gaseous C2H⁺ (triplet, cation of: ethynyl radical) was studied in r2SCAN-D4//ωB97X-D3(BJ) (remark: the singlet is spin-contaminated, so the true gap is probably about twice this), where its electronic energy of the singlet relative to the triplet equals 0.55 eV. Within B2GP-PLYP-D3(BJ)//ωB97X-D3(BJ), gaseous Si(NMe2)⁻ (triplet, anion of: (dimethylamido)silicon) (remark: the singlet is spin-contaminated, so the true gap may differ much; a ground state's spin is unsure) is found to have an electronic energy of the singlet relative to the triplet of 0.09 eV. gaseous Mo(NMe2)3⁻ (triplet, anion of: tris(dimethylamido)molybdenum) was studied in r2SCAN-D4//ωB97X-D3(BJ) (remark: the singlet is spin-contaminated, so the true gap is probably about twice this), where its electronic energy of the singlet relative to the triplet equals 0.44 eV. Within ωB97M-V//ωB97X-D3(BJ), gaseous TiCp⁻ (triplet, anion of: (cyclopentadienyl)titanium) (remark: the singlet is spin-contaminated, so the true gap is probably about twice this; a ground state's spin is unsure) is found to have an electronic energy of the singlet relative to the triplet of 0.38 eV. Within r2SCAN-D4//ωB97X-D3(BJ), gaseous MoOCl(NH2) (name: amidochlorooxomolybdenum) (remark: the singlet is spin-contaminated, so the true gap may differ much; a ground state's spin is unsure) is found to have an electronic energy of the singlet relative to the triplet of 0.09 eV. Within B2GP-PLYP-D3(BJ)//ωB97X-D3(BJ), gaseous TaMe (name: methyltantalum) (remark: the singlet is spin-contaminated, so the true gap is probably about twice this) is found to have an electronic energy of the singlet relative to the triplet of 0.32 eV. Within PBE0-D3(BJ)//ωB97X-D3(BJ), gaseous RuOCl3⁺ (triplet, cation of: trichlorooxoruthenium) (remark: the singlet is spin-contaminated, so the true gap is probably about twice this) is found to have an electronic energy of the singlet relative to the triplet of 0.20 eV. gaseous Si(vinyl)⁻ (triplet, anion of: vinylsilicon) was studied in r2SCAN-D4//ωB97X-D3(BJ) (remark: the singlet is spin-contaminated, so the true gap is probably about twice this), where its electronic energy of the singlet relative to the triplet equals 0.14 eV. gaseous MoF2(NH2)⁻ (triplet, anion of: amidodifluoromolybdenum) was studied in PBE0-D3(BJ)//ωB97X-D3(BJ) (remark: the singlet is spin-contaminated, so the true gap is probably about twice this; a ground state's spin is unsure), where its electronic energy of the singlet relative to the triplet equals 0.33 eV. gaseous RhF2⁻ (triplet, anion of: rhodium difluoride) was studied in r2SCAN-D4//ωB97X-D3(BJ) (remark: the singlet is spin-contaminated, so the true gap is probably about twice this), where its electronic energy of the singlet relative to the triplet equals 0.47 eV. Within ωB97M-V//ωB97X-D3(BJ), gaseous Ni(OH)(Me-amd) (name: (N,N'-dimethylacetamidinato)(hydroxo)nickel) (remark: the singlet is spin-contaminated, so the true gap may differ much) is found to have an electronic energy of the singlet relative to the triplet of 0.40 eV. gaseous NbFCl⁻ (triplet, anion of: chlorofluoroniobium) was studied in PBE0-D3(BJ)//ωB97X-D3(BJ) (remark: the singlet is spin-contaminated, so the true gap is probably about twice this; a ground state's spin is unsure), where its electronic energy of the singlet relative to the triplet equals 0.22 eV. Within PBE0-D3(BJ)//ωB97X-D3(BJ), gaseous SeOBr⁻ (triplet, anion of: bromooxoselenium) (remark: a ground state's spin is unsure) is found to have an electronic energy of the singlet relative to the triplet of 0.12 eV. gaseous NMe2⁺ (triplet, cation of: dimethylaminyl radical) was studied in PBE0-D3(BJ)//ωB97X-D3(BJ) (remark: a ground state's spin is unsure; the ion is taken intact, though it has a lower isomer), where its electronic energy of the singlet relative to the triplet equals 0.21 eV. Within B2GP-PLYP-D3(BJ)//ωB97X-D3(BJ), gaseous BiO⁻ (triplet, anion of: bismuth monoxide) (remark: the singlet is spin-contaminated, so the true gap is probably about twice this) is found to have an electronic energy of the singlet relative to the triplet of 0.21 eV. gaseous Mo(EtCp)(CO)⁺ (triplet, cation of: carbonyl(ethylcyclopentadienyl)molybdenum) was studied in r2SCAN-D4//ωB97X-D3(BJ) (remark: the singlet is spin-contaminated, so the true gap may differ much), where its electronic energy of the singlet relative to the triplet equals 0.36 eV.